{"compound": "InGaN2", "space_group": "Cm", "system": "C substituting for N (site 8 of 8), 1 in 16", "method": "AM05", "remark": "doubtful: it includes the strain energy of another functional's geometry", "substitution energy [eV]": 3.42}
{"compound": "rhombohedral Ba4N2FBr", "space_group": "R-3m", "system": "substitutional S on the N site, 1 out of 8", "method": "PBEsol", "substitution energy [eV]": -2.21}
{"compound": "monoclinic Pb2CoTeO6", "space_group": "C2/m", "system": "substitutional Cr on the Co site, 1 out of 4", "method": "r2SCAN+rVV10", "remark": "doubtful: the cell isn't fully relaxed", "substitution energy [eV]": -1.38}
{"compound": "rhombohedral SrInB2O6", "space_group": "R-3", "system": "substitutional Sn on the In site, 1 out of 4", "method": "vdW-DF-C09", "remark": "doubtful: it includes the strain energy of another functional's geometry", "substitution energy [eV]": -1.78}
{"compound": "L12-ordered CoPt3", "system": "substitutional Sn on the Co site, 1 out of 8", "method": "PBEsol", "substitution energy [eV]": -0.80}
{"compound": "cubic Cr3Si", "space_group": "Pm-3n", "system": "substitutional Na on the Cr site, 1 out of 24", "method": "r2SCAN+rVV10", "remark": "doubtful", "substitution energy [eV]": 4.34}
{"compound": "Chevrel-phase Mo3Te4", "system": "substitutional Ag on the Mo site, 1 out of 12", "method": "PET-OMAD-S+D3(BJ) (machine-learned potential)", "substitution energy [eV]": 1.67}
{"compound": "Ti4O5", "space_group": "I4/m", "system": "Sb substituting for Ti, 1 in 16", "method": "PBEsol", "substitution energy [eV]": 6.64}
{"compound": "cubic MoN", "space_group": "Pm-3m", "system": "substitutional C on the N site, 1 out of 12", "method": "r2SCAN+rVV10", "substitution energy [eV]": 2.46}
{"compound": "Nb3Ru4In", "space_group": "R-3m", "system": "V substituting for Nb (8-fold site), 1 in 12", "method": "r²SCAN", "substitution energy [eV]": -0.32}
{"compound": "Ba2SiSe4", "space_group": "P21/m", "system": "Ge substituting for Si, 1 in 4", "method": "HSE06", "substitution energy [eV]": 0.78}
{"compound": "orthorhombic SrAu2Zn2", "space_group": "Cmme", "system": "substitutional Ga on the Zn site (4-fold site), 1 out of 12", "method": "WC", "remark": "doubtful: it includes the strain energy of another functional's geometry", "substitution energy [eV]": -0.37}
{"compound": "monoclinic In4GaP2As3", "space_group": "C2", "system": "substitutional Hg on the In site (next to 3 As and 1 P), 1 out of 12", "method": "r²SCAN", "substitution energy [eV]": 1.67}
{"compound": "monoclinic TaWSSe3", "space_group": "Cm", "system": "substitutional Sb on the Se site (site 1 of 6), 1 out of 12", "method": "rVV10", "substitution energy [eV]": 1.81}
{"compound": "orthorhombic La2CuSbS5", "space_group": "Ima2", "system": "substitutional Bi on the Sb site, 1 out of 4", "method": "r2SCAN+SOC", "remark": "doubtful: it includes the strain energy of another functional's geometry", "substitution energy [eV]": 0.22}
{"compound": "monoclinic Ag2Al", "space_group": "P2/m", "system": "substitutional Hg on the Ag site (next to 10 Ag and 2 Al), 1 out of 16", "method": "OFR2", "remark": "doubtful: it includes the strain energy of another functional's geometry", "substitution energy [eV]": 0.39}